{"formula": "amorphous In-Ga-Zn oxide (In:Ga:Zn = 4:1:1)", "case": "Zn atom (neighbours O at 1.97, 2.09, 2.12 and 2.21 Å; H at 1.64 Å; nearest metal In at 2.79 Å; 1.64 Å from the defect) at interstitial H (charge -1; as H on metal; nearest metals Zn at 1.6 Å, In at 1.9 Å, Ga at 2.8 Å, In at 2.9 Å and Ga at 3.0 Å)", "xc": "LAK ΔSCF on r²SCAN geometries", "remark": "not checked against measurements; a learned potential made the glass; usually not the lowest form at this charge; includes a lasting rearrangement of the glass; without the cell's charged background, about 0.2 eV higher per unit of positive charge", "Zn 2p XPS binding energy shift vs. the mean over Zn atoms in the defect-free film [eV]": 0.24}
{"formula": "Co_2 supported on α-cristobalite SiO2(101) at a surface NH2 coverage of 4.9 nm⁻²", "case": "most stable configuration found, no reaction with the surface", "xc": "GGA-PBEsol", "remark": "the same calculation in r2SCAN+rVV10 missed its lab check; rests on an intact structure that is metastable against reacting with the surface; the surface is metastable, as it has a lower form", "energy gain per atom on clustering of isolated adatoms (positive if clustering is favourable) [eV]": 0.22, "detachment energy of one atom to an isolated adatom [eV]": 0.44, "energy per metal atom referenced to the bulk phase of the metal [eV]": 3.29, "binding energy per atom relative to free atoms (positive = bound) [eV]": 2.53}